Simulation summary

| Compound | Symmetry | Case | Method | Remark | Result | measured |
|---|---|---|---|---|---|---|
| Co4Ir2MoNb | Pm, monoclinic | 1 + 1 superlattice | SevenNet-0 (machine-learned potential) | - | θ_D from elastic constants 272.3 K | - |
| AsCsNaPZn2 | P4mm, tetragonal | 1 + 1 superlattice | rSCAN | doubtful: it includes the strain energy of another functional's geometry | heat of formation -0.5 eV per atom | - |
| Ag2Sb2SeTe | Pmc21, orthorhombic | 1 + 1 superlattice | PET-OMat-S (machine-learned potential) | - | VRH shear modulus G 9.53 GPa; VRH-averaged elastic modulus E 26.10 GPa; highest Γ-point phonon frequency of the simulation cell 206.2 cm-1; Poisson's ratio (Voigt–Reuss–Hill average) 0.370; polycrystalline P-wave velocity 2.831 km s⁻¹; aggregate shear-wave velocity V_S 1.286 km s⁻¹ | - |
| HfTiFe3As2 | R3m | 2 + 2 superlattice | HSE06 | - | theoretical density 9.705 g/cc; average distance from each atom to its closest neighbor 2.432 Å; cell parameter a 4.037 Å; lattice parameter c 39.54 Å; average distance from Ti to its 11 nearest neighbors 2.619 Å; average distance from Hf to its 11 nearest neighbors 2.675 Å | - |
| ordered TiTa0.5Nb0.5 | P21/m, monoclinic | 2 + 2 superlattice | r2SCAN | - | average distance from Nb to its 8 nearest neighbors 2.853 Å; average distance from Ta to its 8 nearest neighbors 2.856 Å | - |
| NbS2 | R3m | - | HSE06+D3(BJ) | - | electronic DOS in a window of about ±0.4 eV centered on the Fermi energy 0.458 states/eV per atom | - |
| As2Mg2PSbSn2 | P1, triclinic | 1 + 1 superlattice | HSE06 | - | theoretical density 4.301 g/cc; average distance from each atom to its closest neighbor 2.596 Å; cell parameter a 6.103 Å; cell length b 6.196 Å; lattice parameter c 7.381 Å; average distance from P to its 4 nearest neighbors 2.553 Å | - |
| AlB2Cu2 | Cmmm, orthorhombic | - | RPA@r²SCAN | - | heat of formation 0.2 eV per atom | - |
| HfSSe2TaTe | Pm, monoclinic | 1 + 1 superlattice | r2SCAN | - | calculated band gap 0.0 eV | - |
| davemaoite (CaO3Si) | Pm-3m, cubic | - | SCAN | - | heat of formation -3.2 eV per atom | CaO3Si (wollastonite, P-1): formation enthalpy -3.379 eV/atom (298 K, derived from reaction equilibria, phase equilibrium experiments) |
| ordered AlAs0.5P0.5 | P-3m1, trigonal | 2 + 2 superlattice | PBEsol | - | incompressibility 100 GPa | - |
| Fe3Si | Pm-3n | - | HSE06 | - | electronic DOS in a window of about ±0.4 eV centered on the Fermi energy 0.272 states/eV per atom; spin polarisation of the electronic states near the Fermi level -45.62 %; highest spin magnetic moment among all atomic sites 3.011 μ_B | Fe3Si (Cu2MnAl type, Fm-3m): ordered moment 2.15 μB (for Fe, Fe II site) |